Q: What does PBEsol give for AuAl (P21/m) (+1% axial strain in the [001] direction)?
A: The volume is 16.9 Å³ per atom.